Hf1 O4 Sn1 [No. 115] by HSE06@PBE -> computed energy band gap 3.2 eV
Co3 N1 Tl1 [No. 221], spin-polarized, FM by r²SCAN -> formation enthalpy 0.2 eV/atom
Mn2IrPd [P4/mmm], on the lattice of Mn2CoPd by GGA-PBE -> average DOS within approximately ±0.2 eV of the Fermi level 0.918 states/eV per atom, mean Fermi velocity ⟨vF⟩ 3.001 10⁵ m/s, spin polarization ratio near the Fermi energy 25.86 %, largest on-site spin moment 3.576 μ_B
Mg1 O2 Zn1 [No. 166], +2% equibiaxial strain in (0001), other strain components zero by GGA-PBE -> frequency of the lowest Γ-point optical mode (negative values denote imaginary frequencies) 133.1 cm^-1, average high-frequency dielectric constant 4.185, direction-averaged n(0) 2.046, refractive index difference ne − no -0.027